Simulation summary

r²SCAN + a Boltzmann size-effect model predicts that Au (averaged over orientations, single crystal with fully diffuse surfaces) has an electrical resistivity as a 5 nm thin film at 295 K of 10.0 μΩ cm, an electrical resistivity as a 10 nm thin film at 295 K of 6.69 μΩ cm, an electrical resistivity as a 20 nm thin film at 295 K of 4.82 μΩ cm and an electrical resistivity as a 50 nm thin film at 295 K of 3.60 μΩ cm. r²SCAN + a Boltzmann size-effect model predicts that Pt2CuIn in P4/mmm, tetragonal ((110) top surface, current along [001], single crystal with fully diffuse surfaces) (remark: not checked against measurements; its bulk resistivity comes from a calculation that missed its lab check) has an electrical resistivity as a 5 nm thin film at 295 K of 12.7 μΩ cm, an electrical resistivity as a 10 nm thin film at 295 K of 9.34 μΩ cm and an electrical resistivity as a 20 nm thin film at 295 K of 7.38 μΩ cm.